{"compound": "Pd8AuIn2", "space_group": "Immm", "system": "(001) surface, 18.0 Å film", "method": "HISS", "remark": "doubtful: it includes the strain energy of another functional's geometry", "surface energy [J/m2]": 1.47}
{"compound": "CuBaGe3(100) slab", "space_group": "I4mm", "system": "9.0 Å film", "method": "r2SCAN+SOC", "surface energy [J/m2]": 0.65}
{"compound": "Ni2Fe(001) slab", "space_group": "Cmcm", "system": "7.0 Å film", "method": "EAM (force field)", "surface energy [J/m2]": 1.84}
{"compound": "RuHfSc4(110) slab", "space_group": "P4/mmm", "system": "4.5 Å film", "method": "PET-OMAD-S (machine-learned potential)", "surface energy [J/m2]": 1.22}